Calculated properties

* Zn₂RbBr₅ in C2, with the lattice vectors of RbZn₂I₅: WC electron effective mass 0.42 electron masses